When Ca on Al's site next to Zn on Al's site in α-Al2O3 in R-3c (charge -1, spin 1/2, about C1 symmetry, nucleus: Al with 6 O at 1.82 to 1.97 Å, 1.97 Å from the atom with the most spin) is calculated with PBEsol on HSE06 geometries, the quadrupole coupling eQVzz/h of ²⁷Al is 3.67 MHz and the net spin on the atom (in its Voronoi cell) is -0.005 electrons.
When beryllium incorporated on the aluminum sublattice complexed with germanium incorporated on the aluminum sublattice in aluminum nitride (charge -1, spin 1/2, about Cs symmetry, nucleus: Al with 4 N at 1.89 to 1.91 Å, 2.94 Å from the atom with the most spin, mean of 2 alike, the higher in isotropic coupling's size of 2 such) is calculated with DD-PBE0 on HSE06 geometries (remark: this charge is never the stable one), the quadrupole coupling eQVzz/h of ²⁷Al is -2.04 MHz and the net spin on the atom (in its Voronoi cell) is 0.034 electrons.
When Al on C's site next to Be on C's site in C in Fd-3m (charge 0, spin 1/2, about Cs symmetry, nucleus: Al with 6 C at 1.87 to 2.22 Å and 1 Be at 1.94 Å, part of the defect, 1.97 Å from the atom with the most spin) is calculated with PBEsol on HSE06 geometries (remark: the sign means little, as η is near 1), the quadrupole coupling eQVzz/h of ²⁷Al is 8.25 MHz.
We ran HSE06 hybrid DFT on Al on Zr's site next to Ta on Zr's site in monoclinic ZrO2 in P21/c (charge -1, spin 1/2, about C1 symmetry, nucleus: Al with 6 O at 1.86 to 2.12 Å, part of the defect, 3.77 Å from the atom with the most spin) and found that its quadrupole coupling eQVzz/h of ²⁷Al is -3.13 MHz, its field-gradient asymmetry η is 0.82 and its net spin on the atom (in its Voronoi cell) is 0.001 electrons.